W vacancy near the interface of amorphous HfO2 on monolayer WSe2, in monolayer WSe2, 3.2 Å from interface 1, coordinated by 6 Se by r2SCAN+rVV10 (remark: one site in one model; the carrier is trapped on other atoms nearby; the same calculation in HSE06 missed its lab check) -> thermodynamic charge transition level ε(-1/-2) relative to the valence band maximum of monolayer WSe2 0.65 eV